Task: estimate the r²SCAN result for EuZn2 (space group Imma).
Answer: Zn–Zn nearest-neighbor distance 2.63 Å and minimum Eu–Zn interatomic distance 3.13 Å

Q: What does r²SCAN give for B4 Ca2 Ir2 Rh3 (space group Fmmm, #69)?
A: The minimum Ir–B interatomic distance is 2.10 Å, the minimum Rh–B interatomic distance is 2.15 Å and the minimum Ca–B interatomic distance is 2.98 Å.

Q: What does r²SCAN give for LaFeSn3 (space group I4mm)?
A: The minimum Fe–Sn interatomic distance is 2.49 Å and the minimum La–Fe interatomic distance is 3.37 Å.

Task: estimate the r²SCAN result for Y2MnIr3Si4 (space group P-4m2).
Answer: minimum Ir–Si interatomic distance 2.39 Å, minimum Mn–Si interatomic distance 2.47 Å and minimum Y–Si interatomic distance 3.10 Å

Task: estimate the r²SCAN result for hexagonal PuH3 (space group P6_3/mmc, #194).
Answer: H–H nearest-neighbor distance 2.12 Å and minimum Pu–H interatomic distance 2.17 Å

Q: What does r²SCAN give for As1 Be1 O4 Rb1 (space group Pna2_1, #33)?
A: The minimum Be–O interatomic distance is 1.62 Å, the minimum As–O interatomic distance is 1.67 Å and the minimum Rb–O interatomic distance is 2.87 Å.

Q: What does r²SCAN+rVV10 give for Bi1 Cs1 Tl2 (space group Pmmn, #59)?
A: The minimum Tl–Bi interatomic distance is 3.20 Å and the minimum Cs–Tl interatomic distance is 3.84 Å.

Task: estimate the r²SCAN+rVV10 result for Ba1 In2 Se4 (space group I422, #97).
Answer: minimum In–Se interatomic distance 2.61 Å and minimum Ba–Se interatomic distance 3.41 Å

Q: What does r²SCAN give for B1 Hf1 In1 Zr2 (space group P4/mmm, #123)?
A: The minimum Hf–B interatomic distance is 2.30 Å, the minimum Zr–B interatomic distance is 2.33 Å and the minimum Zr–In interatomic distance is 3.27 Å.

Task: estimate the r²SCAN+rVV10 result for In1 Pd3 Sb8 (space group R-3, #148).
Answer: minimum Pd–Sb interatomic distance 2.67 Å and minimum In–Sb interatomic distance 2.94 Å

Q: What does r²SCAN+rVV10 give for As1 Ba2 Sr1 (space group R3m, #160)?
A: The minimum Ba–As interatomic distance is 3.21 Å and the Sr–Sr nearest-neighbor distance is 4.65 Å.

Task: estimate the r²SCAN result for Ca2 Cu2 S5 Zr1 (space group C2/m, #12).
Answer: minimum Cu–S interatomic distance 2.29 Å, minimum Zr–S interatomic distance 2.58 Å and minimum Ca–S interatomic distance 2.82 Å

Q: What does r²SCAN give for Ag1 La1 Pd1 Si2 (space group I-4m2, #119)?
A: The Si–Si nearest-neighbor distance is 2.37 Å, the minimum Ag–Si interatomic distance is 2.55 Å, the minimum Pd–Si interatomic distance is 2.55 Å and the minimum La–Si interatomic distance is 3.26 Å.

Task: estimate the r²SCAN result for LiLa4Cd3 (space group I4/mmm).
Answer: minimum La–Cd interatomic distance 3.37 Å and minimum Li–La interatomic distance 3.41 Å

Task: estimate the r²SCAN result for Au4 Ga3 Ge1 Sr2 (space group P-4m2, #115).
Answer: minimum Au–Ga interatomic distance 2.57 Å, minimum Au–Ge interatomic distance 2.64 Å and minimum Sr–Au interatomic distance 3.43 Å

Q: What does r²SCAN+rVV10 give for C3H2AgN3O3 (space group P2_1/c, #14)?
A: The minimum N–H interatomic distance is 1.01 Å, the minimum C–N interatomic distance is 1.16 Å, the minimum O–N interatomic distance is 1.25 Å, the minimum C–O interatomic distance is 1.27 Å and the minimum Ag–N interatomic distance is 2.28 Å.

Q: What does r²SCAN+U give for LiAgMoCl6 (space group P-31c)?
A: The minimum Mo–Cl interatomic distance is 2.40 Å, the minimum Li–Cl interatomic distance is 2.54 Å and the minimum Ag–Cl interatomic distance is 2.74 Å.

Task: estimate the r²SCAN+rVV10 result for Ba1 Cu1 Sb2 (space group P4/nmm, #129).
Answer: minimum Cu–Sb interatomic distance 2.60 Å, Sb–Sb nearest-neighbor distance 3.16 Å and minimum Ba–Sb interatomic distance 3.50 Å

Task: estimate the r²SCAN result for Pd4 Zn3 Zr1 (space group R-3m, #166).
Answer: minimum Pd–Zn interatomic distance 2.53 Å and minimum Zr–Pd interatomic distance 2.73 Å

Task: estimate the r²SCAN result for Cr1 Ni1 Si1 (space group P-62m, #189).
Answer: minimum Ni–Si interatomic distance 2.27 Å and minimum Cr–Si interatomic distance 2.51 Å

Task: estimate the r²SCAN+rVV10 result for Rh1 Te6 V2 (space group C2/m, #12).
Answer: minimum V–Te interatomic distance 2.56 Å and minimum Rh–Te interatomic distance 2.70 Å

Task: estimate the r²SCAN result for Cu1 Pd1 Sc1 Si2 (space group I-4m2, #119).
Answer: Si–Si nearest-neighbor distance 2.27 Å, minimum Cu–Si interatomic distance 2.40 Å, minimum Pd–Si interatomic distance 2.40 Å and minimum Sc–Si interatomic distance 2.97 Å

Q: What does r²SCAN give for Y6RhGa2 (space group P-62m)?
A: The minimum Y–Ga interatomic distance is 2.95 Å and the minimum Y–Rh interatomic distance is 2.96 Å.

Task: estimate the r²SCAN+rVV10 result for Ba1 Cu1 Ho1 Te3 (space group Cmcm, #63).
Answer: minimum Cu–Te interatomic distance 2.64 Å, minimum Ho–Te interatomic distance 3.00 Å and minimum Ba–Te interatomic distance 3.45 Å

Task: estimate the r²SCAN+rVV10 result for Cu1 F2 O1 (space group C2/m, #12).
Answer: O–O nearest-neighbor distance 1.20 Å and minimum Cu–F interatomic distance 1.91 Å

Q: What does r²SCAN give for Cu2 Na2 O6 Po1 (space group C2/m, #12)?
A: The minimum Cu–O interatomic distance is 1.95 Å, the minimum Po–O interatomic distance is 2.04 Å and the minimum Na–O interatomic distance is 2.27 Å.

Task: estimate the r²SCAN+U result for Cr1 O4 Zr1 (space group P1, #1).
Answer: minimum Cr–O interatomic distance 1.79 Å and minimum Zr–O interatomic distance 2.02 Å

Task: estimate the r²SCAN result for Au2 N1 Sr6 (space group P2_1/c, #14).
Answer: minimum Sr–N interatomic distance 2.57 Å and minimum Sr–Au interatomic distance 3.15 Å

Task: estimate the r²SCAN result for Lu2 Pt1 (space group Pnma, #62).
Answer: minimum Lu–Pt interatomic distance 2.77 Å

Task: estimate the r²SCAN+rVV10 result for Pa1 Rb3 Sn2 Te6 (space group C2/m, #12).
Answer: minimum Pa–Te interatomic distance 3.02 Å, minimum Sn–Te interatomic distance 3.18 Å and minimum Rb–Te interatomic distance 3.60 Å

Q: What does r²SCAN give for Cu3 Ni4 Ti1 (space group I4/mmm, #139)?
A: The minimum Ni–Cu interatomic distance is 2.47 Å and the minimum Ti–Ni interatomic distance is 2.50 Å.

Task: estimate the r²SCAN result for CaP3O9 (space group C2221).
Answer: minimum P–O interatomic distance 1.48 Å and minimum Ca–O interatomic distance 2.40 Å